{"compound": "monoclinic Ca1 P1 Pt3", "space_group": "Pm", "system": "neutral missing Ca atom (v_{Ca}), 30 atoms per supercell, pure elements as reference", "method": "rev-vdW-DF2", "remark": "doubtful: it includes the strain energy of another functional's geometry", "formation energy [eV]": 3.77}